DFT results

1. unpassivated, adsorbate-free Si(001) surface, 2×1, reaction Ge2H6(g) → GeH3* + GeH3* (dissociative adsorption; the two halves go to facing atoms of two dimer rows) at whichever two nearby dimer atoms give the lowest path (bare Si and bare Si), in-plane supercell area 2.36 nm²: rev-vdW-DF2//r2SCAN+rVV10 (remark: not checked against measurements) adsorption energy before reaction (negative if bound) -0.67 eV, reaction energy relative to the separated reactants, product at the best site found -2.36 eV
2. amorphous SiO2 surface bearing 4.1 OH per square nanometre, etch step (*O)3Si(OH) + HF(g) → (*O)2SiF(OH) + *OH (HF breaking the Si-O back bond), site with one Si atom initially bonded to four O atoms (1.59, 1.61, 1.64, 1.65 Å), 1.45 nm² surface cell: ωB97M-V//r2SCAN+rVV10 with a CCSD(T) cluster correction (remark: not checked against measurements; one patch of a glass that a learned potential made; one site of one small amorphous model; the surface is metastable, as it has a lower form) adsorption energy before reaction (negative if bound) -0.60 eV, reaction energy from the separated reactants to the product -0.11 eV
3. Ge(100)-(2×1), OH + H on every dimer, non-alternating (all OH on the same side of the dimer row), reaction O-H* + GaMe3 → O-GaMe2* + CH4 (first ligand exchange), in-plane supercell area 1.28 nm²: r2SCAN+rVV10 (remark: not checked against measurements) adsorption energy before reaction (negative if bound) -1.07 eV, energy of reaction between isolated reactants and isolated products -1.35 eV, energy of the separated products relative to the separated reactants, at the best site found -1.64 eV, reaction energy to the adsorbed product state, referenced to the separated reactants, before desorption -1.55 eV, desorption energy E_des (gaseous product) 0.20 eV
4. bare HfO2(-111) slab of the monoclinic polymorph, reaction ZrCl4 → ZrCl3* + Cl* (dissociative adsorption), in-plane supercell area 1.31 nm²: HSE06-D3(BJ)//r2SCAN+rVV10 (remark: not checked against measurements) adsorption energy before reaction (negative if bound) -3.76 eV, reaction energy relative to the separated reactants -3.46 eV
5. pristine SrO-terminated (001) facet of SrTiO3 in its tetragonal phase, etch step *Sr + *OH + HF(g) → *Sr-F + H2O(g) (HF turning OH into H2O, with its F going to Sr; once the site has reacted with 1 HF), 1.21 nm² slab cell: ωB97M-V//r2SCAN+rVV10 (remark: not checked against measurements) adsorption energy before reaction (negative if bound) -1.13 eV, E_rxn, isolated reactants to isolated products -0.40 eV, reaction energy to the adsorbed products, referenced to the separated reactants, excluding desorption -1.41 eV, desorption energy of the product molecule 1.01 eV
6. hydroxylated α-Al2O3(0001), with 15.3 bridging OH per nm², reaction Ru(chd)(CO)3 → Ru(chd)(CO)2* + CO (neutral ligand's displacement; chd = 1,3-cyclohexadiene), 1.37 nm² cell: ωB97M-V//r2SCAN+rVV10 (remark: not checked against measurements) adsorption energy before reaction (negative if bound) -0.80 eV, energy of reaction between isolated reactants and isolated products 1.16 eV, energy of the separated products relative to the separated reactants, at the best site found 0.28 eV, reaction energy to the adsorbed product state, referenced to the separated reactants, before desorption 0.91 eV, desorption energy E_des (gaseous product) 0.24 eV
7. clean Ge0.875Sn0.125(001)-(2×1) strained to Ge (−1.9%), reaction Si2H6(g) → Si2H5* + H* (dissociative adsorption) at the two atoms of one dimer (bare Ge and bare Ge), in-plane supercell area 2.56 nm²: r2SCAN+rVV10 (remark: not checked against measurements; one random arrangement of the alloy) adsorption energy before reaction (negative if bound) -0.53 eV, reaction energy relative to the separated reactants -1.74 eV
8. β-Si3N4(0001), surface coverage 6.0 NH2 nm⁻² and 6.0 NH nm⁻², reaction N-H* + SiPh(OMe)3 → N-SiPh(OMe)2* + MeOH (first ligand exchange), in-plane supercell area 1.50 nm²: ωB97M-V//r2SCAN+rVV10 (remark: not checked against measurements) adsorption energy before reaction (negative if bound) -0.80 eV, energy of reaction between isolated reactants and isolated products -0.23 eV, energy of the separated products relative to the separated reactants, at the best site found -0.30 eV, reaction energy to the adsorbed product state, referenced to the separated reactants, before desorption -0.67 eV, desorption energy E_des (gaseous product) 0.45 eV
9. H-covered 4H-SiC(000-1) with bilayer steps, apart from the reacting sites, reaction CH3Cl(g) → CH3* + Cl* (dissociative adsorption; CH3 goes to the C atom and Cl to the Si atom) at an atom of a step's edge and a top atom bonded to it (bare Si and bare C), in-plane supercell area 2.62 nm²: HSE06-D3(BJ)//r2SCAN+rVV10 with a ωB97M-V cluster correction (remark: not checked against measurements) adsorption energy before reaction (negative if bound) -0.64 eV, reaction energy relative to the separated reactants -4.22 eV
10. hydroxylated monoclinic ZrO2(001), with 7.5 bridging OH per nm², reaction O-H* + HfCp(NMe2)3 → O-Hf(C5H5)(NMe2)2* + HNMe2 (first ligand exchange), A_cell = 1.07 nm²: r2SCAN+rVV10 (remark: not checked against measurements; a ligand has slipped in that state) reactant adsorption energy (negative if bound) -1.37 eV
11. unpassivated, adsorbate-free Si(001) surface, 2×1, reaction SnH4(g) → SnH3* + H* (dissociative adsorption; SnH3 goes to the Ge atom and H to the Si atom) at the two atoms of one dimer (bare Si and bare Ge), in-plane supercell area 2.36 nm²: rev-vdW-DF2//r2SCAN+rVV10 (remark: not checked against measurements) adsorption energy before reaction (negative if bound) -0.63 eV, reaction energy relative to the separated reactants -2.02 eV